Formula	Space group	Functional	Remark	ΔHf [eV atom⁻¹]
tetragonal ScCdAg2	P4mm	SevenNet-0 (machine-learned potential)	doubtful: it relaxed to a cell whose proportions differ from the given one's by over 8%	-0.21
Sr2N2F	C2/c	DFT-r2SCAN	-	-1.69
NbTiSi	P-62m	DFT-PBEsol	-	-0.73
tetragonal SrAl3Si	I4mm	LAK	-	-0.22
tetragonal SrSiP2	I-42d	DFT-r2SCAN	-	-0.83
MgCu2SiSeTe3	Cm	DFT-PBEsol	-	-0.30
Cd2BiSbO6	R-3	TM	doubtful: it includes the strain energy of another functional's geometry	-1.38
Pb2Zn2SSe3	Pm	DFT (LDA)	doubtful: it includes the strain energy of another functional's geometry	-0.46
monoclinic Zr2CoNi	P2_1/m	DFT-PBEsol	-	-0.43
La2CuAuZn4Ge2	Amm2	GAM	-	-0.24
tetragonal Sc2ZrTiAu8	I4/mmm	AM05	doubtful: it includes the strain energy of another functional's geometry	-0.68
rhombohedral Ti2Si3C5	R3m	MS2	doubtful: it includes the strain energy of another functional's geometry	-0.14
orthorhombic HfTaW2C4	Cmmm	DFT-HSE06	-	-0.32
orthorhombic Ti4Mo3Pt	Pmmm	DFT-PBEsol	-	-0.36
hexagonal Ti6SnSb2	P-62m	DFT-PBEsol	-	-0.43
hexagonal Ti4Zn3	P6/mmm	DFT-HSE06	-	-0.11
TlMgGaCl6	P312	DFT-r2SCAN	-	-1.57
tetragonal MgAl2Te4	I-4	LAK	doubtful: it includes the strain energy of another functional's geometry	-0.64
W2TaVC4	R-3m	DFT-PBEsol	-	-0.22
tetragonal Li2TlAsSe4	I-42m	DFT-r2SCAN	-	-0.69
Cd5ZnTe2S2Se2	Cm	PET-OMat-S (machine-learned potential)	-	-0.56
GeHf3C3Sn	Amm2	DFT-HSE06	-	0.27
rhombohedral AgIrS2	R-3m	rSCAN	doubtful: it includes the strain energy of another functional's geometry	-0.41
Sc2YAlN4	P4mm	DFT-r2SCAN	-	-1.74
InGa2Al3N6	P3m1	GAM	doubtful: it includes the strain energy of another functional's geometry	-0.25
monoclinic CdSbO2Cl	P2_1/m	DFT-PBEsol	-	-1.28
tetragonal Ti2Pt2Cu2InAl	P-4m2	DFT (LDA)	doubtful: it includes the strain energy of another functional's geometry	-0.61
hexagonal La2Cu2GeSn	P-6m2	DFT-r2SCAN	-	-0.69
orthorhombic VPd2Ag	Fmmm	PET-OMat-S (machine-learned potential)	-	-0.09
trigonal Li2BaSrSb2	P-3m1	SCAN	doubtful: it includes the strain energy of another functional's geometry	-1.06
tetragonal Zr2Rh2AsP	P-4m2	SevenNet-0 (machine-learned potential)	-	-0.91
monoclinic NaSr2AcTeSe3	Pm	DFT (LDA)	-	-1.81